WNb (space group Pm-3m, No. 221), at the lattice parameters of WMo / DFT-PBEsol / electron-phonon coupling constant λ: 0.239 / electrons' mean free path at 300 K: 20.66 nm
cubic Li₂S, +1.5% [110]/[001] shear strain / DFT-PBE / energy relative to the unstrained cell: 0.366 meV/atom / shear stress: 0.502 GPa
cubic Laves phase LaRh₂, at the lattice parameters of LaPt₂ / DFT-PBEsol / phonon-limited resistivity at 300 K: 34.0 μΩ cm
CaC₂ (space group I4/mmm, No. 139), +1.6% (100) biaxial strain / DFT (r2SCAN) / energy relative to the unstrained cell: 4.124 meV/atom / mean in-plane stress, positive in tension: 2.610 GPa
LiAg (space group P4/mmm, No. 123), 1:1 superlattice / DFT-PBEsol / theoretical band gap: 0.00 eV
MoW₂ (space group Immm, No. 71) / DFT-PBEsol / volume: 15.9 Å³/atom
half-Heusler ZrNiGe / DFT-PBEsol (remark: doubtful) / mean electronic relative permittivity: 20.54 / long-wavelength refractive index (mean over directions): 4.532
HfSiC₂ (space group P-4m2, No. 115), +1.5% (001) biaxial strain / PW91 / theoretical band gap: 0.00 eV